Simulation summary

When tetragonal Pt12Mg3Sc (space group P4/mmm) is calculated with r²SCAN, the avg. Bader charge (Sc) is 1.71 e, the avg. Bader charge (Mg) is 1.66 e and the avg. Bader charge (Pt) is -0.56 e.
We ran r²SCAN on rhombohedral NpSc3Na4Se8 (space group R-3m) and found that its formation energy from the elements is -1.81 eV/atom.
When monoclinic Ru5CoNb4 (space group C2/m) is calculated with r²SCAN, the N(EF) is 0.42 per eV per atom.
When trigonal Ga2Co3Ti (space group P-3m1) is calculated with r²SCAN, the magnetic moment is 0.00 μB/atom.
We ran r²SCAN on Cs2Pb2Si2O7 (space group P-3m1) and found that its avg. Bader charge (Cs) is 0.87 e, its avg. Bader charge (Pb) is 1.28 e, its avg. Bader charge (Si) is 3.31 e and its avg. Bader charge (O) is -1.56 e.
Experimentally, SnBaO3 (cubic perovskite, Pm-3m) has an electron mass of 0.19 m_e (film, 1.6e+19 carriers per cm³, n-type doped). When monoclinic SnBaO3 (space group P21/c) is calculated with r²SCAN, the electron effective mass m* is 0.41 m_e.
We ran r2SCAN + spin-orbit coupling on tetragonal Fe4NbSi2 (space group P42/mnm) and found that its magnetic anisotropy energy density is -1.19 MJ/m³, its magnetocrystalline energy is -0.17 meV per magnetic atom and its spin magnetization is 1.20 T.
When HfTa3V8 (space group P3m1) is calculated with r²SCAN, the imaginary part of the dielectric constant due to interband transitions at 0.5 eV is 81, the imaginary part of the dielectric constant due to interband transitions at 0.75 eV is 58, the imaginary part of the dielectric constant due to interband transitions at 1 eV is 49, the imaginary part of the dielectric constant due to interband transitions at 1.25 eV is 40, the imaginary part of the dielectric constant due to interband transitions at 1.5 eV is 38 and the imaginary part of the dielectric constant due to interband transitions at 2 eV is 37.